Calculations on gaseous PhCOOH⁺ (doublet, cation of: benzoic acid) with ωB97X-D3(BJ) yield a minimum C-O bond length of 1.201 Å, a r<sub>max</sub>(C–O) of 1.333 Å, a bond length r(O-H) of 0.974 Å, a minimum C-C bond length of 1.372 Å, a longest C–C bond of 1.511 Å and a bond length r(C-H) of 1.093 Å.
Calculations on gaseous HCOOH (name: formic acid) with ωB97X-D3(BJ) yield a minimum C-O bond length of 1.197 Å, a r<sub>max</sub>(C–O) of 1.342 Å, a bond length r(O-H) of 0.970 Å and a bond length r(C-H) of 1.098 Å.
With ωB97X-D3(BJ), we obtain for gaseous butyrolactone⁺ (doublet, cation of: γ-butyrolactone) a minimum C-O bond length of 1.244 Å, a r<sub>max</sub>(C–O) of 1.503 Å, a minimum C-C bond length of 1.522 Å, a longest C–C bond of 1.541 Å, a minimum C-H bond length of 1.087 Å and a r<sub>max</sub>(C–H) of 1.096 Å.
With ωB97X-D3(BJ), we obtain for gaseous HCOOH⁺ (doublet, cation of: formic acid) a minimum C-O bond length of 1.254 Å, a r<sub>max</sub>(C–O) of 1.268 Å, a bond length r(O-H) of 0.981 Å and a bond length r(C-H) of 1.104 Å.